trigonal CsAgSnCl6 (P312, #149), shear strain of +6.75% between the [11-20] and [1-100] directions by G0W0+BSE => Eb^exc of the direct-exciton ground state 1.517 eV, n(589 nm) with excitonic effects 1.665
rhombohedral Ba2CaZn3O3S3 (R3, #146), -4.5% biaxial (0001) strain at constant perpendicular cell length by hybrid DFT (HSE06) => computed E_gap 4.19 eV
orthorhombic Mo2B3 (Imm2, #44) by SevenNet-l3i5 (machine-learned potential) (remark: without LO-TO splitting) => maximum zone-center phonon frequency (no LO-TO splitting) 747 cm^-1
BaZr2As2 (I4/mmm) by DFT-PBEsol => electrical resistivity at 300 K 48.5 μΩ·cm
orthorhombic Cu2SiSe3 (Imm2, #44) by SevenNet-l3i5 (machine-learned potential) => ΔEf -0.28 eV/atom
rhombohedral NaLi2MoF6 (R-3, #148), under uniaxial strain of -1.5% in the [0001] direction by TASK => magnetic moment per atom 0.30 μB per atom
orthorhombic VNiSi (Imma, #74) by SevenNet-l3i5 (machine-learned potential) (remark: without LO-TO splitting) => maximum zone-center phonon frequency (no LO-TO splitting) 583 cm^-1
tetragonal Ru3Cu2Al5 (P4/mmm, #123) by optB88-vdW => average DOS within approximately ±0.2 eV of the Fermi level 0.517 states/eV per atom